## In₃AlP₃Sb (space group Pm, monoclinic), neutral Sb self-interstitial, vs. pure elements, 32 atoms/cell
r2SCAN+D4 results
formation enthalpy: 3.06 eV